Computed values

Calculations on the band of the O-C stretch of CH bonded to two C and O (mixed with the rock of CH3 bonded to C; the higher in wavenumber of 2 such; one mode per cell) at the reacting site after the step O-SiMe3* + [AlMe2(OiPr)]2 → O-Al2Me3(OiPr)2* + SiMe4 (earlier: SiMe3(NMe2) binds at O-H and loses NMe2 as HNMe2) on α-cristobalite SiO₂(101) with a single-silanol density of 4.9 nm⁻² (simulation cell of 1.6 nm²) with r2SCAN+rVV10 (remark: the product may have lower forms) yield a mean bond length ⟨r⟩ of the stretching bonds of 1.450 Å, a longitudinal interatomic force constant (Cartesian IFC) of the bond of 15.0 eV/Å² and a contribution of the assigned motion to the band of 46 %.